Ag<sub>2</sub>CdPbO<sub>4</sub> (space group No. 121); DFT (PBEsol) (remark: without LO-TO splitting); top zone-centre optical mode 481 cm-1
NaAg<sub>4</sub>I<sub>5</sub> (space group No. 139); PBEsol+D3(BJ); effective mass of electrons 0.41 mₑ
V<sub>2</sub>Ga (space group No. 139); HSE06 hybrid DFT; compression modulus 175 GPa
ordered Ga<sub>0.5</sub>Al<sub>1.5</sub>AsBi (space group No. 8); HSE06 hybrid DFT; formation enthalpy -0.25 eV per atom
rutile stannic oxide, -1.5% strain applied along the [110] axis; mBEEF; energy relative to the unstrained structure 4.191 meV/atom; uniaxial stress σ (positive in tension) -6.247 GPa
BeZn2CdS4 (space group P-42m); DFT (PBEsol); θ<sub>D</sub> from the mean sound velocity 351.3 K
A15 Nb<sub>3</sub>Ir; DFT-LDA; formation enthalpy -0.42 eV per atom
Ti<sub>3</sub>Zn<sub>2</sub>Al (space group No. 123); SOGGA; N(E) within ~0.2 eV of E<sub>F</sub> 0.982 states/eV per atom
Sc6BCSn2 (space group Fm-3m); LAK; N(E) within ~0.4 eV of E<sub>F</sub> 0.328 states/eV per atom
AgGeSb (space group P63mc); r²SCAN-L (remark: doubtful); N(E) within ~0.2 eV of E<sub>F</sub> 0.412 states/eV per atom
Na2BaSrSb2 (space group P-4m2); HSE06 hybrid DFT; theoretical bandgap energy 1.79 eV
copper(I) chromite (space group No. 63), +3% strain applied along the [100] axis; B3PW91; net spin moment 0.00 μ_B/atom
Rb2Pd3Se4 (space group Fmmm); DFT (PBEsol); formation enthalpy -0.71 eV per atom
ordered Hf<sub>0.5</sub>Zr<sub>1.5</sub>Ag (space group No. 99); LDA (VWN); N(E) within ~0.2 eV of E<sub>F</sub> 0.635 states/eV per atom
Ta3Cu (space group Cmmm); r2SCAN meta-GGA; mass density 15.21 g/cm3; mean nearest-neighbour (NN) spacing 2.705 angstrom; unit-cell edge length a 3.477 angstrom; unit-cell parameter b 4.335 angstrom; unit-cell parameter c 8.783 angstrom; mean distance d<sub>avg</sub> of the 14 nearest atoms from the Ta site 2.995 angstrom
Y2AuGe (space group Amm2); WC; N(E) within ~0.2 eV of E<sub>F</sub> 0.490 states/eV per atom; Fermi velocity averaged over the Fermi surface 3.436 10⁵ m/s